Computed values

[GGA-PBEsol] Zn3HgS4 in P63mc, no. 186: me* = 0.13 m₀
[PET-OMat-S (machine-learned potential)] V6NiPt3 in Amm2, no. 38 (remark: doubtful: a label or description may not fit the structure that was computed): ΔH_mix relative to V3Ni2 (I4/mmm) and V3Pt2 (I4/mmm) = -2.123 meV per atom
[SOGGA] Y4RhNi in C2/c, no. 15: mean density of states in a window of roughly ±0.4 eV centred on EF = 1.074 states/eV per atom
[PET-OMAD-S (machine-learned potential)] YScPd4Sn2 in R-3m, no. 166 (remark: without LO-TO splitting): maximum zone-center phonon frequency (no LO-TO splitting) = 230 cm^-1
[r²SCAN] Zr8Al4CN3 in P-3m1, no. 164, Si_Al defect (site 2 of 2), 1-in-12 replacement: unit cell dimension a = 3.264 Å, unit-cell parameter c = 28.69 Å, average bond length at the dopant site (12 nearest neighbors) = 3.083 Å, ΔV/V (per-atom volumes) = -0.559 %
[HSE] ZnCdSn2O6 in R3: V/N = 12 A^3/atom
[PET-MAD-S 1.6 (machine-learned potential)] LaRhPdGa2 in I-4m2, no. 119, Au_Pd defect, 1-in-5 replacement (remark: doubtful: it relaxed to a cell whose proportions differ from the given one's by over 8%): ΔE_sub = 0.5 eV
[GGA-PBEsol] NiSeS in P213, (001) surface, 8.5 Å film: mean density of states in a window of roughly ±0.2 eV centred on EF = 0.628 states/eV per atom
[optB88-vdW] tin sesquiselenide in P-3m1, no. 164: lowest zone-center optical phonon frequency (negative if imaginary) = 35.40 cm^-1
[PBEsol+DMFT] Ba4ScNb3O12 in Im-3m, no. 229, v_Ba (q = 0) defect, calculated in a cell of 40 atoms: maximum long-time d-shell magnetic moment in the paramagnetic phase = 0.188 Bohr magnetons, maximum short-time (τ = 0) d-shell moment = 1.398 Bohr magnetons
[LDA] In5P2Sb3 in Cm, no. 8, Sb_In (q = 0) defect (site 3 of 5), calculated in a cell of 40 atoms (remark: doubtful): net μ_spin per cell = 0.129 Bohr magnetons, largest local magnetic moment (spin contribution) = 0.033 Bohr magnetons
[optB86b-vdW] HfZrNbS6 in P312, sheet, 1 layer: workfunction = 5.5 eV